First-principles data

dissociative loss of Cl from Al(CH3CH(CH2)CH3)3Cl* to Al(CH3CH(CH2)CH3)3* + Cl* on Al/Cu-terminated η2-CuAl(001), with b < c < a by r²SCAN+rVV10//rev-vdW-DF2 (remark: this method puts whole depositions too far uphill; a pose with a barely broken bond is lower) → ΔE_rxn (species adsorbed separately) -0.08 eV
amorphous SiOₓ with x = 1.5 (modelled as Si44O66), reaction Si-O + HCl → Si-Cl + H-O of one molecule with one Si-O bond, at one 1.63 Å bond picked for a low product, with the attacked Si bonded to 4 O, and the leaving O to 2 Si at an angle of 153° to the bond by PBE0-D3(BJ) on r²SCAN+rVV10 geometries (remark: the same calculation in r2SCAN+rVV10 missed its lab check on reaction energies; the glass is a bond-switching model) → energy of reaction from the separated gas molecule and glass, negative when energetically favored -0.21 eV